| Crystal | Symmetry | System | Method | Remark | Result |
|---|---|---|---|---|---|
| orthorhombic intermetallic Yb3Co | Pnma | (100) face, 3.6 Å thin film | r2SCAN | doubtful | electronic density of states near the Fermi level (within about 0.2 eV) 4.117 states/eV per atom; degree of spin polarisation around E_F -60.99 % |
| MgPd2 | Pnma | (010) surface, 8.2 Å film | HSE06 | - | electronic density of states near the Fermi level (within about 0.2 eV) 0.174 states/eV per atom |
| tetragonal zirconium manganese germanide (ZrMnGe) | I4/mmm | (100) face, 11.3 Å thin film | r2SCAN | - | electronic density of states near the Fermi level (within about 0.2 eV) 0.667 states/eV per atom; degree of spin polarisation around E_F -2.79 %; maximum local spin moment 4.292 μB |
| hafnium tantalum silicide (HfTaSi) | - | (001)-oriented slab, film thickness ~7 Å, plane indexed on the ordered lattice, Nb replacing the outermost Hf atoms | TM | - | electronic density of states near the Fermi level (within about 0.2 eV) 0.543 states/eV per atom |
| Mo3IrPt2 | P2/m | (100) surface, 9.7 Å film | LDA | - | electronic density of states near the Fermi level (within about 0.2 eV) 0.832 states/eV per atom |
| monoclinic Hf2S4Te2V | C2/m | two-dimensional (2D) nanosheet, 1 layer thick | LDA | doubtful | electronic density of states near the Fermi level (within about 0.2 eV) 0.550 states/eV per atom |
| cubic intermetallic ScHfIrCo | F-43m | - | LDA | - | electronic density of states near the Fermi level (within about 0.2 eV) 0.752 states/eV per atom; mean Fermi velocity ⟨v_F⟩ 3.644 10⁵ m/s; degree of spin polarisation around E_F -7.87 %; maximum local spin moment 0.610 μB |
| Ta5Mo4Co | P4/mmm | (110) surface, 9.0 Å film | vdW-DF3-opt1 | - | electronic density of states near the Fermi level (within about 0.2 eV) 0.854 states/eV per atom |
| VP4 | - | (001) film, about 8 Å thick, with Sb for the outermost P | LDA | - | electronic density of states near the Fermi level (within about 0.2 eV) 0.440 states/eV per atom |
| trigonal niobium sulfide (Nb3S4) | P-3m1 | - | r2SCAN+D3(BJ)-ATM+SOC | - | electronic density of states near the Fermi level (within about 0.2 eV) 0.306 states/eV per atom |
| TaMo2S3Se3 | Cm | sheet, 1 layer | HISS | - | electronic density of states near the Fermi level (within about 0.2 eV) 0.222 states/eV per atom |
| hexagonal nickel gallium telluride (Ni3GaTe2) | P63/mmc | two-dimensional (2D) nanosheet, 4-layer | rev-vdW-DF2 | - | electronic density of states near the Fermi level (within about 0.2 eV) 0.626 states/eV per atom |
| monoclinic lanthanum platinum germanide (La3Pt2Ge4) | C2/m | (010) face, 6.5 Å thin film | PBEsol | - | electronic density of states near the Fermi level (within about 0.2 eV) 0.642 states/eV per atom |
| trigonal intermetallic Sr2PtSn6 | P-3m1 | (10-10) face, 11.6 Å thin film | v2-sregTM | doubtful | electronic density of states near the Fermi level (within about 0.2 eV) 0.389 states/eV per atom |
| V7Ru | I4/mmm | (100) surface, 6.3 Å film | r2SCAN+SOC | - | electronic density of states near the Fermi level (within about 0.2 eV) 1.298 states/eV per atom |
| MnPd4 | I4/m | (110) surface, 8.6 Å film | HSE06 | not the ground state | electronic density of states near the Fermi level (within about 0.2 eV) 0.432 states/eV per atom; degree of spin polarisation around E_F -55.47 %; maximum local spin moment 4.487 μB |
| intermetallic TiRh2 | - | (010)-oriented slab, film thickness ~12 Å | HSE06 | - | electronic density of states near the Fermi level (within about 0.2 eV) 0.591 states/eV per atom |
| SrMgAu2Zn2 | P-3m1 | (11-20) surface, 4.5 Å film | r2SCAN | - | electronic density of states near the Fermi level (within about 0.2 eV) 0.495 states/eV per atom |
| tetragonal intermetallic Sr5AgZn4 | P4/mmm | - | HISS | - | electronic density of states near the Fermi level (within about 0.2 eV) 0.590 states/eV per atom |
| MgPdF4 | - | (010) film, about 13 Å thick ({110} on the underlying tetragonal axes) | PBEsol | - | electronic density of states near the Fermi level (within about 0.2 eV) 0.694 states/eV per atom |
| tetragonal intermetallic CaY2Ru | P4/mmm | (110) face, 12.0 Å thin film | PBEsol | doubtful | electronic density of states near the Fermi level (within about 0.2 eV) 0.915 states/eV per atom |
| monoclinic palladium selenide (Pd5Se) | C2/m | (100) face, 7.7 Å thin film | OFR2 | - | electronic density of states near the Fermi level (within about 0.2 eV) 0.925 states/eV per atom |
| orthorhombic zirconium indium antimonide (ZrInSb2) | Amm2 | - | SCAN+rVV10 | - | electronic density of states near the Fermi level (within about 0.2 eV) 0.301 states/eV per atom; mean Fermi velocity ⟨v_F⟩ 7.252 10⁵ m/s |
| rhombohedral intermetallic MoPd2 | R-3m | - | HSE06 | - | electronic density of states near the Fermi level (within about 0.2 eV) 0.809 states/eV per atom; mean Fermi velocity ⟨v_F⟩ 5.332 10⁵ m/s |